Calculated properties

triclinic Mo6S7Br (space group P1, No. 1) (dopant pair: middle) was studied in DFT-r2SCAN, where its shortest Br···Br pair distance d_min equals 4.131 Å.
Nb2Pt2S7Br (space group Cm) (close pair) was studied in r²SCAN+D3(BJ), where its shortest Br···Br pair distance d_min equals 3.445 Å.
Within DFT-r2SCAN, monoclinic W3As5Br (space group C2/m, No. 12) (closely spaced impurity pair) is found to have a shortest Br···Br pair distance d_min of 2.786 Å.
Within DFT-r2SCAN, monoclinic Sc6Te5BrS6 (space group C2/m, No. 12) (closely spaced impurity pair) is found to have a shortest Br···Br pair distance d_min of 3.215 Å.